Within HSE06 on r2SCAN geometries, a Zn atom (bonded to 4 O; 3.29 Å from the defect) at an O vacancy holding one H (charge +1; as H on metal; the missing O was bonded to 1 Ga and 3 Zn; nearest metals Ga at 1.7 Å, Zn at 2.1 Å, Zn at 2.4 Å, Zn at 2.8 Å and Zn at 3.3 Å) in amorphous In-Ga-Zn oxide (In:Ga:Zn = 1:3:6) (remark: such values missed their lab check; a learned potential made the glass) is found to have a quadrupole coupling C_Q of ⁶⁷Zn of 35.0 MHz.
the gas-phase reaction WBr6 + H2O → WBr5(OH) + HBr was studied in transition-state theory on ωB97M(2)//PBE0-D3(BJ) (remark: not checked against measurements; the barrier from the reactants' complex may be much higher), where its log10 of the rate per molecule in s⁻¹ under 100 Pa of the co-reactant (200 °C) equals -5.8, its log10 of the rate per molecule in s⁻¹ under 100 Pa of the co-reactant (300 °C) equals -4.2 and its log10 of the rate per molecule in s⁻¹ under 100 Pa of the co-reactant (400 °C) equals -3.1.